First-principles data

cubic LiHo2In (Fm-3m) was studied in PBEsol, where its constant-volume pressure rise per kelvin at 300 K from DFT-PBEsol equals 1.83 MPa/K and its absolute value of the thermal pressure coefficient at 300 K (PBEsol) equals 1.83 MPa/K.
Within PBEsol, orthorhombic Sc2BN (Cmcm) is found to have a constant-volume pressure rise per kelvin at 300 K from DFT-PBEsol of 3.53 MPa/K.
Within PBEsol, tetragonal NbSiP (P4/nmm) is found to have a constant-volume pressure rise per kelvin at 300 K from DFT-PBEsol of 3.47 MPa/K.
zircon-type LuPO4 (I4_1/amd) was studied in PBEsol, where its constant-volume pressure rise per kelvin at 300 K from DFT-PBEsol equals 1.91 MPa/K.
cubic Ti2NbAl (Fm-3m) was studied in PBEsol, where its constant-volume pressure rise per kelvin at 300 K from DFT-PBEsol equals 3.31 MPa/K.
Within PBEsol, hexagonal ZrTi2 (P6/mmm) is found to have a constant-volume pressure rise per kelvin at 300 K from DFT-PBEsol of 2.24 MPa/K.
antiperovskite Ho3AlC was studied in PBEsol, where its constant-volume pressure rise per kelvin at 300 K from DFT-PBEsol equals 1.91 MPa/K and its PBEsol magnitude of the mean linear thermal expansivity at T = 300 K equals 7.5 ×10⁻⁶ K⁻¹.
Within PBEsol, cubic PaTaMo2 (Fm-3m) is found to have a constant-volume pressure rise per kelvin at 300 K from DFT-PBEsol of 4.58 MPa/K.
Within PBEsol, tetragonal NdRu2Si2 (I4/mmm) is found to have a constant-volume pressure rise per kelvin at 300 K from DFT-PBEsol of 3.01 MPa/K and a PBEsol magnitude of the mean linear thermal expansivity at T = 300 K of 6.9 ×10⁻⁶ K⁻¹.
wurtzite AlP was studied in PBEsol, where its constant-volume pressure rise per kelvin at 300 K from DFT-PBEsol equals 0.75 MPa/K and its PBEsol magnitude of the mean linear thermal expansivity at T = 300 K equals 2.9 ×10⁻⁶ K⁻¹.
Within PBEsol, TaW2 (P-3m1) is found to have a constant-volume pressure rise per kelvin at 300 K from DFT-PBEsol of 4.09 MPa/K and a PBEsol magnitude of the mean linear thermal expansivity at T = 300 K of 4.8 ×10⁻⁶ K⁻¹.
CuAu-type MgIn was studied in PBEsol, where its constant-volume pressure rise per kelvin at 300 K from DFT-PBEsol equals 3.45 MPa/K.
B20 NiSi (P213) was studied in PBEsol, where its constant-volume pressure rise per kelvin at 300 K from DFT-PBEsol equals 7.42 MPa/K.
cubic ZrRhBi (F-43m) was studied in PBEsol, where its constant-volume pressure rise per kelvin at 300 K from DFT-PBEsol equals 3.17 MPa/K and its absolute value of the thermal pressure coefficient at 300 K (PBEsol) equals 3.17 MPa/K.
Within PBEsol, rock-salt ZrC (Fm-3m) is found to have a constant-volume pressure rise per kelvin at 300 K from DFT-PBEsol of 3.87 MPa/K.
Ca2OsH6 (Fm-3m) was studied in PBEsol, where its constant-volume pressure rise per kelvin at 300 K from DFT-PBEsol equals 3.04 MPa/K.